Simulation summary

[rev-vdW-DF2] CH3CH(CH3)O on the mixed silicon/titanium-terminated Ti5Si3 (0001) surface (remark: the program warned about an electronic state): minimum bond length from adsorbed-species oxygen to surface titanium = 2.09 Å, d_C–C of the adsorbed species = 1.52 Å, C–O bond distance in the adsorbate = 1.47 Å
[r2SCAN+rVV10] bare TiC(100) with adsorbed ethanol, coverage 0.82 per nm², intact: min. d(O–Ti), adsorbate O to surface Ti = 2.24 Å, largest C-O bond length change, adsorbed minus free molecule = 0.015 Å